Calculated properties

V3W6Mo2 (space group C2/m) by r²SCAN => computed VBM–CBM gap 0.0 eV
Al4ZnAs4Se (space group R3m) by r²SCAN => crystal density 4.01 g/cm³, energy relative to competing phases 4 meV atom⁻¹, cohesive energy (E_coh) 3.65 eV per atom